Crystal; Case; Method; Remark; Initial-state contribution to the Zn 1s binding energy shift from the average over Zn atoms in the defect-free film [eV]; Zn 1s binding energy shift in the initial-state approximation, relative to the same atom without the defect [eV]
a-In–Ga–Zn–O with cation ratio In:Ga:Zn = 2:3:1; "Zn atom (bonded to 5 O; 2.44 Å from the defect) at interstitial H (charge -1; as a hydroxyl; nearest metals Zn at 2.3 Å, Zn at 2.4 Å, In at 2.6 Å, Ga at 2.6 Å and Ga at 2.7 Å)"; r²SCAN; "not checked against measurements; a learned potential made the glass; metals trap two of the electrons, and in HSE06 such forms are almost never as stable as charge +1; includes a lasting rearrangement of the glass; without the cell's charged background, about 0.2 eV higher per unit of positive charge; with the core hole its sign may differ"; 0.18; 0.17